With vdW-DF-cx, we obtain for BaHgTeS (space group Cmc21) a magnetization M of 0.00 μ_B/atom.
With r2SCAN+rVV10, we obtain for RbBrClF (space group P21/m) a magnetization M of 0.00 μ_B/atom.
Calculations on Li4Au2InSn intermetallic (space group I-42d, tetragonal) with r²SCAN yield a magnetization M of 0.00 μ_B/atom.
With PBEsol, we obtain for Zr3Ti3PtBi2 intermetallic (space group P-62m, hexagonal) a magnetization M of 0.00 μ_B/atom.
Calculations on NaTaN2 (space group Cm) with r²SCAN yield a magnetization M of 0.00 μ_B/atom.
With PBEsol, we obtain for magnesium titanium cadmium carbide (MgTi2CdC) (space group P3m1, trigonal) a magnetization M of 0.00 μ_B/atom.
With r²SCAN, we obtain for sodium platinum oxide (Na2PtO2) (space group Immm, orthorhombic) a magnetization M of 0.00 μ_B/atom.
Calculations on La3AsBr3 (space group Pm-3m, cubic) with r2SCAN+rVV10 (remark: the magnetic order is undecided) yield a magnetization M of 0.00 μ_B/atom.
Calculations on SeCl2 (space group P4_12_12, tetragonal) with r2SCAN+D4 yield a magnetization M of 0.00 μ_B/atom.
Calculations on lithium zinc germanide (Li2ZnGe) (space group F-43m, cubic) with HSE06 yield a magnetization M of 0.00 μ_B/atom.
Calculations on HfOs3B (space group Pm-3m) with r²SCAN yield a magnetization M of 0.00 μ_B/atom.
Calculations on hafnium zirconium oxide (HfZrO4) (space group Pm, monoclinic) with r²SCAN yield a magnetization M of 0.00 μ_B/atom.